Hf1 N2 Y1 (#166), dilute Sr dopant
functional: r2SCAN
ΔH_sol(Sr): -0.23 eV
E_sol(Sr) at the solubility limit: 0.41 eV
Sr impurity relaxation volume Ω_rel: 4.7 Å3

Co1 Ge2 (#64), dilute Sr dopant
functional: r2SCAN
ΔH_sol(Sr): 0.90 eV
E_sol(Sr) at the solubility limit: 2.62 eV
Sr impurity relaxation volume Ω_rel: 16.5 Å3